At the DFT-PBEsol level, Zr$_{2}$Al (Amm2) shows a DOS near E$_{F}$ (about ±0.4 eV) of 0.867 states/eV per atom.
According to hybrid DFT (HSE06), TiZr$_{5}$N$_{6}$ (P4/mmm) has a DOS near E$_{F}$ (about ±0.4 eV) of 0.298 states/eV per atom.
According to AM05, Cd3Al3Sb3SO2 (Cm) has a DOS near E$_{F}$ (about ±0.4 eV) of 0.136 states/eV per atom.
According to DFT-PBEsol, CrFe2ScN (P4/mmm) has a DOS near E$_{F}$ (about ±0.4 eV) of 0.935 states/eV per atom, a spin polarisation in the vicinity of the Fermi level of -10.54 % and a largest single-site spin moment (m$_{max}$) of 1.056 μB.